Calculated properties

Zn$_{2}$ZrON$_{2}$ (P6$_{3}$mc) by r²SCAN -> atomic volume 13.0 Å³ per atom
(11$\bar{2}$)-oriented Y$_{5}$Ta$_{2}$O$_{12}$ surface (C2/m) by r²SCAN -> adsorption energy of intact CH$_{4}$ (r²SCAN) -0.21 eV
(123)-oriented K$_{2}$Li$_{2}$CuGaSe$_{4}$ surface (Ibam) by r²SCAN -> surface energy σ 0.31 J m⁻²
La$_{2}$Zn$_{3}$Cl$_{12}$ (C2/c) by r²SCAN+rVV10 -> formation energy -2.05 eV/atom